DFT results

crystal & space group & case & theory & remark & energy of substitution [eV] \\
\hline
La-Pt-Ag-Sn compound La2Pt3AgSn4 & P-4m2 & Ge-on-Sn substitution (site 2 of 3), 1 in 16 & optB88-vdW & doubtful: it includes the strain energy of another functional's geometry & -0.19 \\
Y2GeO5 & C2/c & C-on-O substitution (site 5 of 5), 1 in 20 & SevenNet-0 (machine-learned potential) & - & 7.46 \\
calcium vanadium antimonide CaV3Sb4 & Fmmm & W-on-vanadium substitution (site 1 of 2), 1 in 12 & BLYP & doubtful: it includes the strain energy of another functional's geometry & 1.16 \\
Ta-Co compound TaCo2 & Fd-3m & In-on-Co substitution, 1 in 16 & PBEsol & - & 1.62 \\
iron zirconium silicide Fe2Zr3Si4 & C2/m & Ti-on-Zr substitution (13-fold site), 1 in 9 & HSE06 & doubtful: it includes the strain energy of another functional's geometry & 0.42 \\
V4N3 & I4/mmm & Fe substituting for V (5-fold site), 1 in 20 & r2SCAN & doubtful & 1.95 \\
K2P2O5F2 & C2/c & Cs-on-K substitution, 1 in 8 & r2SCAN & doubtful: the cell isn't fully relaxed & 0.23 \\
SrAg2Al5 & Immm & Au substituting for Ag, 1 in 8 & r2SCAN & - & -1.16 \\
sodium neptunium oxide Na5NpO6 & C2/m & Sr-on-Na substitution (site 3 of 3), 1 in 15 & PBEsol & - & -2.52 \\
ordered Ge0.75Si0.25C & Cm & Sn-on-C substitution (site 3 of 3), 1 in 16 & PBEsol & - & 2.19 \\
zirconium molybdenum nitride ZrMoN2 & Pnma & C-on-N substitution (next to 3 Mo and 3 Zr), 1 in 16 & HSE06 & - & 0.86 \\
hafnium zirconium carbide Hf4Zr2C5 & R-3m & Nb-on-Hf substitution (site 1 of 2), 1 in 12 & PBEsol & - & 0.19 \\
calcium chromium fluoride CaCrF5 & C2/c & O-on-F substitution (site 2 of 3), 1 in 20 & PBEsol & - & 1.89 \\
ordered PtS0.5SeTe0.5 & Pm & Sb-on-Te substitution (site 2 of 2), 1 in 4 & r²SCAN+D3(BJ) & - & 0.03 \\
indium gallium nitride In4Ga3N7 & Cm & As-on-N substitution (site 6 of 7), 1 in 21 & r2SCAN & - & 1.86 \\
Y2Rh5P2 & P4/mmm & Te substituting for P, 1 in 8 & r²SCAN+SOC & doubtful: it includes the strain energy of another functional's geometry & 2.19 \\
Cu2InSeS2 & Cc & Sb-on-Se substitution, 1 in 6 & r2SCAN & - & 1.21 \\
magnesium copper aluminum germanide Mg3CuAl3Ge2 & P31m & Ni-on-Ge substitution, 1 in 6 & LDA & doubtful: it includes the strain energy of another functional's geometry & -0.24 \\
tantalum boride Ta3B2 & P4/mbm & Sc-on-Ta substitution (12-fold site), 1 in 18 & PET-OMat-S (machine-learned potential) & - & 1.10 \\
Sc-Pt-Pd-Ag compound Sc4Pt2PdAg & R-3m & Hf-on-Sc substitution (8-fold site), 1 in 16 & PBEsol & - & 0.56 \\
SnSTe & R3m & Pb-on-Sn substitution (3-fold site), 1 in 8 & PBEsol & - & 0.42 \\
MgCd5Se4Te2 & P3m1 & Cl substituting for Se (site 3 of 4), 1 in 12 & r²SCAN+D4 & - & 0.66 \\
iron thallium selenide Fe2TlSe2 & I4/mmm & Co-on-Fe substitution, 1 in 10 & WC & doubtful: it includes the strain energy of another functional's geometry & 0.25 \\
CuAl2O4 spinel & - & Be-on-Cu substitution, 1 in 4 & r2SCAN & - & -4.50 \\
Ta-Nb-W-Co compound TaNb2WCo8 & P3m1 & Hf-on-Nb substitution (next to 12 Co, 1 Nb and 3 W), 1 in 6 & HSE06 & doubtful: it includes the strain energy of another functional's geometry & -0.44 \\
calcium rhodium gallium germanide CaRh2GaGe & I4mm & Zn-on-Ga substitution, 1 in 5 & N12 & - & 0.97 \\
La5Ag2Sn & I4/mcm & Y substituting for La (12-fold site), 1 in 20 & PBEsol & - & -0.03 \\
chalcopyrite ZnGeP2 & I-42d & Pb-on-Zn substitution, 1 in 8 & PBEsol & - & 2.65 \\
Sn4Si4C3Ge5 & P1 & As-on-Ge substitution (site 1 of 5), 1 in 10 & HSE06 & - & -0.11 \\
Mn5Si3-type Y5Si3 & - & Pd-on-Si substitution, 1 in 12 & r2SCAN & - & 0.72 \\
M'-YTaO4 & - & Sb-on-Ta substitution, 1 in 4 & r2SCAN & - & 5.72 \\
Zr2Fe2In & P4/mbm & Ta substituting for Zr, 1 in 12 & PET-OMat-S (machine-learned potential) & - & 0.70 \\